First-principles data

Q: What does HSE06-D3(BJ)//r2SCAN+rVV10 give for a neutral B atom on C's site in 2×1 reconstructed (001) surface of 3C-SiC covered with H (A = 1.52 nm² per surface cell) (remark: r2SCAN+rVV10 missed its lab check; a carrier lies partly on the slab's underside; its electronic state is in doubt)?
A: The E_seg, L8 → L2 (negative if favorable) is -0.64 eV, the segregation energy from the eighth atomic layer to the fourth atomic layer (between the dimer rows) (negative if favourable) is -0.12 eV, the segregation energy from the eighth atomic layer to the fourth atomic layer (under a dimer row) (negative if favourable) is 0.02 eV and the segregation energy from the eighth atomic layer to the sixth atomic layer (negative if favourable) is -0.03 eV.